Calculated properties

crystal	symmetry	system	theory	remark	result
In-Ga-Zn oxide (amorphous, 2:1:2 metal atomic ratio)	-	O atom (bonded to 2 In and 1 Zn; 2.79 Å from the defect) at an O vacancy with one H 2.1 Å away (charge -1; as H on metal; the missing O was bonded to 3 In and 1 Zn; the metals nearest to the vacant site are Zn at 1.7 Å, In at 1.7 Å, In at 2.1 Å, In at 2.6 Å and Zn at 3.6 Å)	LAK on r2SCAN geometries	such values missed their lab check; a learned potential made the glass; it may ionize in a larger cell; metals trap two of the electrons, and in HSE06 such forms are almost never as stable as charge +1	¹⁷O C_Q 2.58 MHz
monoclinic gallium oxide	-	complex formed by calcium on the gallium site and an oxygen-site vacancy, charge +3, spin 1, on the Ga site with 4 O at a mean 1.84 Å and the O site with 3 Ga at a mean 1.91 Å, about C1 symmetry, nucleus: O with 3 Ga at 1.85 to 1.98 Å, 2.59 Å from the atom with the most spin	r2SCAN on HSE06 geometries	-	¹⁷O quadrupole coupling constant 3.07 MHz; local spin population from Voronoi analysis 0.139 electrons
Cl grain-boundary diffusion in the (10-12)[1-210] symmetric tilt GB of HCP Ru	-	-	PBEsol	the same calculation in r2SCAN missed its lab check	activation energy for diffusion along [1-210] (including any defect formation energy) 2.11 eV; activation energy for diffusion along [10-1-1] (including any defect formation energy) 3.64 eV; activation energy in the easiest direction minus the bulk value -1.96 eV; segregation-corrected activation energy difference, Q_gb + E_seg − Q_bulk (easiest direction) -3.05 eV
reactant complex of the gas-phase abstraction Mo((CH3)3CN)2(N(CH3)2)2 + CH3 → Mo((CH3)3CN)2(CH3NCH2)(N(CH3)2) + CH4	-	spin doublet	ωB97M-V//ωB97X-D3(BJ)	not checked against measurements	ΔH(298 K) relative to separated reactants -9.3 kJ/mol
α-cristobalite SiO2(101) surface with 4.9 single silanol groups per nm²	-	loss peak (mostly the O-H stretch of weakly hydrogen-bonded OH bonded to Si; the higher in wavenumber of 2 such) in the infrared difference spectrum (after less before, reacting groups only, field normal to the surface, 20 cm-1 line width) of the step O-HfCl3* + Me2NNH2 → O-HfCl2(NHNMe2)* + HCl (earlier: HfCl4 binds at O-H and loses Cl as HCl), supercell cross-section 1.6 nm²	r2SCAN+rVV10	such values missed their lab check in r2SCAN+rVV10; the product may have lower forms	ν̃_harm 3776 1/cm
dititanium nitride	P4_2/mnm, tetragonal	palladium on the titanium site, chemical potentials bounded by the elemental phases or spontaneous vacancy formation, competing compounds not considered	optB86b-vdW on r2SCAN geometries	not checked against measurements	solution energy of Pd under Ti-rich conditions, relative to bulk Pd 2.74 eV; solution energy of Pd under N-rich conditions, relative to bulk Pd 0.56 eV
gaseous GeO(OH)2	-	name: dihydroxooxogermanium	binary-encounter-Bethe (BEB) theory on Hartree-Fock orbitals with an ωB97M-V threshold	this method missed its lab check	maximum total electron-impact ionization cross section 7.77 Å²
pristine monoclinic HfO2(-111)	-	recoil ejection of O from the surface, initial kinetic energy 16.11 eV on the highest O atom (O-Hf bonds to the surface: 2), velocity 50° from the outward normal at a random open azimuth, 1.31 nm² cell, 0 K, one trajectory	r2SCAN molecular dynamics	-	E_kin,⊥ of the O atom at 5.99 fs 5.03 eV; E_kin,⊥ of the O atom at 13.85 fs 2.87 eV; E_kin,⊥ of the O atom at 22.92 fs 2.20 eV; E_kin,⊥ of the O atom at 33.45 fs 1.64 eV; E_kin,⊥ of the O atom at 45.4 fs 1.15 eV; E_kin,⊥ of the O atom at 59.94 fs 0.86 eV
the reaction RhCl3* → RhCl2* + Cl* on Rh(111) precovered with 5.0 C2H5 per nm²	-	1.01 nm² cell	harmonic transition-state theory on r2SCAN+rVV10//rev-vdW-DF2	the same calculation in rev-vdW-DF2 missed its lab check on clean surfaces' barriers; no saddle, and the path may rise further; the slab's lower magnetic state isn't used; may be too fast, as any rise to the separated fragments isn't counted	common logarithm of the reaction probability per surface collision from the gas phase at 300 °C, layer blocking not included 0.0
prereaction complex for the ligand exchange ZnCl2(g) + SiH(CH3)3(g) → ZnHCl(g) + SiCl(CH3)3(g)	-	in the singlet electronic state	r2SCAN-D4//ωB97X-D3(BJ)	not checked against measurements	ΔH(298 K) relative to separated reactants -40.5 kJ/mol
gas-phase reaction WH3Cl2 + H2 → WH4Cl + HCl	-	-	ωB97X-D3(BJ)	-	newly formed W–H bond distance in product 1 1.70 Å; W–H Mayer bond order in the first product (new bond) 0.98; Hirshfeld charge of W in the first product 0.42 e; interatomic distance R(H-Cl) of the newly created bond in the second product 1.28 Å; Mayer bond order (MBO) of the newly formed H–Cl bond in the second product 0.99
amorphous ternary oxide containing gallium and zinc in a mole ratio of 2 to 1	-	O atom (bonded to 2 Ga and 2 Zn at 1.86 to 2.16 Å), pristine, quenched model 3	r2SCAN	such values missed their lab check; a learned potential made the glass	¹⁷O C_Q 2.94 MHz; η_Q 0.83